## ZrCu5P in P4/mmm
r2SCAN+SOC results
calculated bandgap: 0.00 eV

## Hg3PbS2Te2 in Amm2
HSE06 results
electron effective mass: 0.25 m_0

## B2AsSb in R3m, -3% uniaxial strain along [1-100]
GW (G0W0 from HSE06) results
calculated bandgap: 0.88 eV

## LiNbO3-type lithium tantalate
DD-PBE0 results
calculated Eg (direct): 5.819 eV
observed: smallest direct gap 4.9 eV (298 K)

## SnMgPAs in R3m
PBEsol results
remark: without LO-TO splitting
highest phonon wavenumber at q = 0 (without LO–TO splitting): 380 cm^-1

## YGe2NbO8 in I-4m2
PET-OMat-S (machine-learned potential) results
minimum optical phonon frequency ω_min at the Γ point (imaginary modes negative): 91.42 cm^-1
directionally averaged lattice thermal conductivity κL at 300 K: 8.786 W/(m K)
in-plane (⊥ c) lattice thermal conductivity at 300 K: 8.007 W/(m K)
lattice thermal conductivity parallel to c (300 K): 10.34 W/(m K)
average lattice thermal conductivity of the isotopically pure crystal at 300 K: 8.838 W/(m K)

## ScW2B4 in Immm
r2SCAN results
ΔEf: -0.67 eV atom⁻¹

## lutetium orthovanadate in Cmcm
r2SCAN results
minimum optical phonon frequency ω_min at the Γ point (imaginary modes negative): 71.33 cm^-1
mean clamped-ion dielectric constant: 3.772
n_avg (long-wavelength limit, mean over directions): 1.942

## SnCdAgCuS4 in I-4
HSE12 results
cell volume per atom: 23.0 A^3/atom

## RhPdMnHf in F-43m
LDA results
calculated bandgap: 0.00 eV

## Al5NiY in P4/mmm
MACE-MPA-0 (machine-learned potential) results
ΔEf: -0.46 eV atom⁻¹

## Mg2SrPAs in P3m1
PBEsol results
minimum optical phonon frequency ω_min at the Γ point (imaginary modes negative): 115.2 cm^-1
mean clamped-ion dielectric constant: 8.447
directionally averaged lattice thermal conductivity κL at 300 K: 6.027 W/(m K)
in-plane (⊥ c) lattice thermal conductivity at 300 K: 6.445 W/(m K)
lattice thermal conductivity parallel to c (300 K): 5.191 W/(m K)
average lattice thermal conductivity of the isotopically pure crystal at 300 K: 6.091 W/(m K)

## ordered Mg0.75Cd0.25O in R-3m
PBEsol on HSE06 bands with spin–orbit coupling results
electron mobility (directional average, 300 K): 161.1 cm²/(V s)
basal-plane electron mobility at 300 K: 156.7 cm²/(V s)
c-axis electron mobility at 300 K: 169.8 cm²/(V s)

## ordered MgSn0.5Si0.5O3 in R3
PBEsol+D3(BJ) results
calculated bandgap: 3.53 eV

## Mo2Ta5 in R-3m
vdW-DF2 results
cell volume per atom: 18.5 A^3/atom

## wurtzite beryllium telluride in P6_3mc
GFN1-xTB (tight binding) results
cell volume per atom: 21.4 A^3/atom